DFT results

formula  space group  system  functional  result
InGaAs2  I-42d  temperature: 300, bands: hse06, carriers: holes, doping: 19  AMSET without the carriers' screening of phonons (r²SCAN's bands fitted to HSE06's, with spin-orbit coupling)  intrinsic hole–polar-phonon scattering rate at 300 K 14.7 per ps; p-type Seebeck coefficient S (10¹⁹ cm⁻³, 300 K, AMSET) 246 μV/K
TiNiSi  F-43m  temperature: 300, bands: hse06, carriers: holes, doping: 19  AMSET without the carriers' screening of phonons (r²SCAN's bands fitted to HSE06's, with spin-orbit coupling)  intrinsic hole–polar-phonon scattering rate at 300 K 12.8 per ps; p-type Seebeck coefficient S (10¹⁹ cm⁻³, 300 K, AMSET) 477 μV/K
zinc blende GaN  F-43m  temperature: 300, bands: hse06, carriers: holes, doping: 19  AMSET (r²SCAN's bands fitted to HSE06's, with spin-orbit coupling)  intrinsic hole–polar-phonon scattering rate at 300 K 9.7 per ps; p-type Seebeck coefficient S (10¹⁹ cm⁻³, 300 K, AMSET) 412 μV/K
SiP  P42/m  temperature: 300, carriers: holes, doping: 19  r2SCAN meta-GGA  intrinsic hole–polar-phonon scattering rate at 300 K 9.7 per ps; AMSET input high-frequency relative permittivity 7.4; static dielectric constant used in AMSET 8.3; polar phonon effective energy ħω_eff 48 meV; P-wave modulus M as provided to AMSET 70 GPa
TiPtSi  F-43m  temperature: 300, bands: hse06, carriers: holes, doping: 19  AMSET without the carriers' screening of phonons (r²SCAN's bands fitted to HSE06's, with spin-orbit coupling)  intrinsic hole–polar-phonon scattering rate at 300 K 18.9 per ps; p-type Seebeck coefficient S (10¹⁹ cm⁻³, 300 K, AMSET) 416 μV/K; AMSET peak σS² along the most favorable axis divided by σS² along the least favorable axis at equal p-type doping and 300 K 1.0